Calculated properties

Calculations on Sc4SnN2S [P-6m2, no. 187] with HISS yield a DOS near E_F (about ±0.4 eV) of 0.283 states/eV per atom.
Calculations on a Si_{Ga} center (next to 2 As and 2 P) in Ga3Al4PAs6 [Cm, no. 8] (1 out of 6) with r²SCAN+D3(BJ) (remark: doubtful: it includes the strain energy of another functional's geometry) yield a substitutional energy of 1.61 eV.
Calculations on a (010) slab of AlNbO4 (aluminum niobate) [P21212, no. 18] (7.4 Å thin film) with r2SCAN yield an ionisation energy of 6.68 eV.
With r2SCAN, we obtain for the (110) MoNiP surface [Pnma, no. 62] (9.2 Å thin film) a DOS near E_F (about ±0.2 eV) of 0.700 states/eV per atom.
With rVV10, we obtain for Hf4S5Se2Te [Cm] (remark: doubtful: the average over energy may be far from the value at the Fermi level itself, and can even change the other way) a DOS near E_F (about ±0.4 eV) of 0.156 states/eV per atom.
With r2SCAN, we obtain for a C_{S} center in luzonite Cu3AsS4 (1 out of 16) a unit-cell edge length a of 5.210 Å, a c of 10.39 Å, a mean dopant–neighbour distance over the 4 closest atoms of 1.909 Å and a change in average atomic volume of -2.693 %.
Calculations on the (001) Y6CoCu5 surface [Immm, no. 71] (14.4 Å thin film) with r2SCAN yield an avg. NN distance r_NN of 2.829 Å, a film thickness measured between the outermost atomic centers of 12.15 Å and a shortest interatomic contact of 2.757 Å.
With N12, we obtain for a (010) film of RbCo3O6 (about 13 Å thick (on the ordered crystal's own axes), with Rh for the outermost Co) a net magnetic moment μ of 0.20 μB per atom.
With LDA, we obtain for the (100) Ta4AlSi surface [I422, no. 97] (12.4 Å thin film) (remark: doubtful: it includes the strain energy of another functional's geometry) a specific surface energy of 3.21 J m⁻².
Calculations on a Va_{C} (q = 0) center in Ti3AuC [Pm-3m, no. 221] (40-atom host supercell) with OFR2 yield a DOS near E_F (about ±0.4 eV) of 0.745 states/eV per atom.
Calculations on an As_{Te} center (site 1 of 3) in Cd4Hg4S5Te3 [Pm, no. 6] (1 out of 6) with HSE06 yield a calculated HOMO-LUMO energy gap ΔE_HL of 0.000 eV.
Calculations on a Pb_{Mo} center in scheelite-type calcium molybdate [I41/a, no. 88] (1 out of 8) with LDA yield a cell spin magnetic moment of 2.001 μ_B and a largest single-site spin moment (m_max) of 0.421 μ_B.
Calculations on an isolated sheet of Ta2CrSe6 [C2/m, no. 12] (2 ML) with r²SCAN+rVV10 yield a net magnetic moment μ of 0.28 μB per atom.
With r2SCAN, we obtain for Ba2HgPSb [P21/m, no. 11] a directional harmonic mean hole mass ⟨1/m_h*⟩⁻¹ of 0.156 m₀.
Calculations on a Va_{Zr} (q = 0) center (site 1 of 2) in Zr2TiGeO8 [Imm2, no. 44] (36-atom host supercell) with r²SCAN+rVV10 yield a cell spin magnetic moment of 4 μ_B and a largest single-site spin moment (m_max) of 1.166 μ_B.
With r2SCAN, we obtain for a Va_{Sc} (q = 0) center in ScCr2AlO6 [R3, no. 146] (40-atom simulation cell, with respect to the elemental phases) (remark: doubtful) an energy of formation of 9.45 eV.